Simulation summary

cubic Ho4OsZn3 (space group Im-3m), compare: mixture by LDA (remark: 4f levels left out) -> volume in the local-density approximation 19.46 Å^3/atom, LDA-calculated formation enthalpy ΔH_f at 0 K -0.346 eV per atom
tetragonal GdCo4ZnSi3 (space group P4/mmm) by r²SCAN -> elastic shear modulus 116 GPa, Young's modulus E 285 GPa
monoclinic Na3SnF5 (space group P2/m) by r²SCAN -> cell volume per atom 16.2 Å^3/atom
orthorhombic LiFe2AsO6 (space group Pmn21), transition: Néel by r²SCAN+U fit to orders, mean field -> molecular-field Néel point (fit to ordered spin states) 470 K
cubic BaSrNiMoO6 (space group F-43m) by r²SCAN -> density ρ 6.27 g/cc, formation energy ΔE_cp relative to the most competing phases 7 meV per atom, cohesive energy (E_coh) 5.63 eV per atom
trigonal CoNiAs2 (space group P-3m1) by r²SCAN -> bulk elastic modulus 162 GPa
tetragonal YFe4Pt2 (space group P42/mnm), double counting: following, kelvin: 600 by PBEsol+DMFT at 600 K -> magnetic-ion character at the poorer band edge in DMFT, set to 0 if gapless or if a wide band determines the gap 0.0 %
Co3RuO6 (space group R3) by r²SCAN+U -> formation energy per atom -1.24 eV per atom